Calculated properties

Compound & Symmetry & System & Method & Extinction ratio of the wire grid at 248 nm [dB] & TM transmittance of the wire-grid polarizer at 248 nm [%] \\
\hline
Ta$_{2}$HfN & Immm & - & Meep, on r2SCAN & 28.9 & 45 \\
Cu$_{7}$BiO$_{12}$ & Im$\bar{3}$ & - & Meep, on r2SCAN+U with the gap of HSE06 & 20.3 & 43 \\
SrBi4Ta2O11Te & Pmc21 & gap: HSE06, wavelength: 248, period: 100, width: 30, height: 150 & Meep, on r2SCAN with the gap of HSE06 & 44.1 & 42 \\
defect chalcopyrite Ga$_{2}$ZnSe$_{4}$ & I$\bar{4}$ & - & Meep, on r2SCAN+rVV10 with the gap of HSE06 & 32.9 & 35 \\
CaV2O6 & Pbcn & - & Meep, on r2SCAN+U with the gap of HSE06 & 44.2 & 40 \\
Re$_{3}$Pb$_{3}$O$_{11}$ & Pn$\bar{3}$ & - & Meep, on r2SCAN & 16.5 & 54 \\
WMoO6 & R3 & - & Meep, on r2SCAN+U with the gap of HSE06 & 44.6 & 34 \\
Pt$_{3}$CaS$_{4}$ & Pm$\bar{3}$n & - & Meep, on r2SCAN+rVV10 & 30.3 & 45 \\